Q: What does HSE06 give for the Ga_Si substitutional defect near the SiO₂/GaN interface, polar-face model (a-SiO₂/GaN(0001̄) N-face, interface 2, 5.7 Å into the a-SiO₂, site bonded to 4 O) (remark: one site in one model; this method missed its lab check)?
A: The ET,vert(0→-1) − EV(GaN) is 2.20 eV, the lattice relaxation energy following the vertical 0 → -1 transition is 1.61 eV and the 1D configuration coordinate offset ΔQ, charge states 0/-1 is 3.5 amu^½ Å.